First-principles data

Q: What does r2SCAN meta-GGA give for monoclinic VPd2Se4 in #12?
A: The average Bader volume of Pd is 16.4 Å³, the average Bader volume of V is 10.3 Å³ and the average Bader volume of Se is 23.2 Å³.

Task: estimate the r2SCAN meta-GGA result for tetragonal Zn4RhNi5 in #123.
Answer: average Bader volume of Ni 11.7 Å³, average Bader volume of Rh 14.3 Å³ and average Bader volume of Zn 11.2 Å³

Task: estimate the r2SCAN meta-GGA result for cubic CrCo2Ge in #225.
Answer: average Bader volume of Co 11.5 Å³, average Bader volume of Cr 9.7 Å³ and average Bader volume of Ge 13.3 Å³

Q: What does r2SCAN+rVV10 give for tetragonal HfLaSb in #139?
A: The average Bader volume of La is 26.8 Å³, the average Bader volume of Hf is 20.8 Å³ and the average Bader volume of Sb is 35.0 Å³.

Q: What does r2SCAN+U give for orthorhombic MgFe2O9P2 in #62?
A: The average Bader volume of Mg is 5.6 Å³, the average Bader volume of Fe is 7.7 Å³, the average Bader volume of P is 2.7 Å³ and the average Bader volume of O is 14.7 Å³.

Task: estimate the r2SCAN+rVV10 result for monoclinic SnZr2Tl2Se6 in #12.
Answer: average Bader volume of Tl 30.8 Å³, average Bader volume of Zr 13.8 Å³, average Bader volume of Sn 21.9 Å³ and average Bader volume of Se 33.2 Å³

Task: estimate the r2SCAN+rVV10 result for red mercuric iodide.
Answer: average Bader volume of Hg 28.0 Å³ and average Bader volume of I 46.3 Å³

Task: estimate the r2SCAN+rVV10 result for C8H8O5 in P-1.
Answer: average Bader volume of C 8.4 Å³, average Bader volume of H 5.5 Å³ and average Bader volume of O 16.0 Å³

Q: What does r2SCAN+U give for rhombohedral AlCoBi2O6 in #146?
A: The average Bader volume of Bi is 16.3 Å³, the average Bader volume of Al is 3.2 Å³, the average Bader volume of Co is 7.2 Å³ and the average Bader volume of O is 11.3 Å³.

Q: What does r2SCAN meta-GGA give for rhombohedral SnInRh3Se2 in #166?
A: The average Bader volume of Rh is 17.4 Å³, the average Bader volume of In is 17.6 Å³, the average Bader volume of Sn is 19.7 Å³ and the average Bader volume of Se is 20.9 Å³.

Task: estimate the r2SCAN meta-GGA result for trigonal GaZn2Au2Y in #164.
Answer: average Bader volume of Y 15.0 Å³, average Bader volume of Au 24.8 Å³, average Bader volume of Zn 14.3 Å³ and average Bader volume of Ga 16.6 Å³

Task: estimate the r2SCAN meta-GGA result for Mg2Cu3Ge2 in C2/m.
Answer: average Bader volume of Mg 6.2 Å³, average Bader volume of Cu 16.5 Å³ and average Bader volume of Ge 23.4 Å³

Q: What does r2SCAN+rVV10 give for tetragonal GaK2Cl4F in #123?
A: The average Bader volume of K is 20.0 Å³, the average Bader volume of Ga is 8.2 Å³, the average Bader volume of Cl is 30.5 Å³ and the average Bader volume of F is 13.7 Å³.

Q: What does r2SCAN meta-GGA give for rhombohedral Ga6RuNiBa2 in #166?
A: The average Bader volume of Ba is 26.7 Å³, the average Bader volume of Ni is 17.0 Å³, the average Bader volume of Ru is 21.9 Å³ and the average Bader volume of Ga is 20.4 Å³.

Task: estimate the r2SCAN meta-GGA result for orthorhombic Ga6Pd in #63.
Answer: average Bader volume of Pd 19.3 Å³ and average Bader volume of Ga 17.3 Å³

Q: What does r2SCAN+rVV10 give for orthorhombic Ag2SbTeSe2 in #36?
A: The average Bader volume of Ag is 24.0 Å³, the average Bader volume of Sb is 29.1 Å³, the average Bader volume of Te is 39.9 Å³ and the average Bader volume of Se is 30.8 Å³.

Q: What does r2SCAN meta-GGA give for Mn3GeC in Pm-3m?
A: The average Bader volume of Mn is 11.0 Å³, the average Bader volume of Ge is 20.3 Å³ and the average Bader volume of C is 10.5 Å³.

Task: estimate the r2SCAN+U result for MnPuF6 in Fm-3m.
Answer: average Bader volume of Mn 9.6 Å³, average Bader volume of Pu 16.9 Å³ and average Bader volume of F 17.3 Å³

Task: estimate the r2SCAN meta-GGA result for orthorhombic CuGd2RbS4 in #63.
Answer: average Bader volume of Rb 25.6 Å³, average Bader volume of Gd 16.8 Å³, average Bader volume of Cu 13.6 Å³ and average Bader volume of S 29.7 Å³

Q: What does r2SCAN meta-GGA give for BaV(BF4)F6 in Pnma?
A: The average Bader volume of Ba is 23.8 Å³, the average Bader volume of V is 5.7 Å³, the average Bader volume of B is 1.0 Å³ and the average Bader volume of F is 16.0 Å³.

Task: estimate the r2SCAN meta-GGA result for orthorhombic TiHf2N3 in #71.
Answer: average Bader volume of Hf 10.6 Å³, average Bader volume of Ti 8.8 Å³ and average Bader volume of N 12.1 Å³

Task: estimate the r2SCAN meta-GGA result for CsKU2O7 in P4/mmm.
Answer: average Bader volume of Cs 38.2 Å³, average Bader volume of K 17.3 Å³, average Bader volume of U 14.5 Å³ and average Bader volume of O 16.3 Å³

Task: estimate the r2SCAN meta-GGA result for tetragonal ZnRhMg2Sr in #123.
Answer: average Bader volume of Sr 22.8 Å³, average Bader volume of Mg 11.5 Å³, average Bader volume of Rh 49.6 Å³ and average Bader volume of Zn 25.6 Å³

Task: estimate the r2SCAN+U result for trigonal InCeBaBr6 in #163.
Answer: average Bader volume of Ba 29.2 Å³, average Bader volume of Ce 21.1 Å³, average Bader volume of In 34.0 Å³ and average Bader volume of Br 45.3 Å³